DFT results

dimerized Si(100)-(2×1) slab with one Si–OH and one Si–H bond per dimer (all Si–OH on the same side of the row), band of the O-H stretch of OH bonded to Hf and Si (one mode per cell) at the reacting site after the step O-H* + HfCl4 → O-HfCl3* + HCl, 1.2 nm² surface cell
functional: DFT-PBEsol
remark: the product may have lower forms
avg. bond length (stretching bonds): 0.986 Å

α-cristobalite SiO₂(101) slab bearing 4.9 single silanols (≡Si-OH) per square nanometer of surface, band of the symmetric Si-Cl stretch of Cl bonded to Si (mixed with the motion of the slab's own bonds; skeletal bend at Si bonded to three Cl and O; one mode per cell) at the reacting site after the step O-H* + Si(nPr)Cl3 → O-SiCl3* + C3H8, 1.6 nm² surface cell
functional: r²SCAN+rVV10
remark: the product may have lower forms
avg. bond length (stretching bonds): 2.025 Å
Cartesian force constant of the bonded pair projected onto the bond axis: 15.8 eV/Å²